First-principles data

DFT-HSE06 predicts that the point defect Cd_Ta in C15 Cr2Ta (1/8 substitution) has a density of states within about 0.4 eV of the Fermi energy of 0.491 states/eV per atom.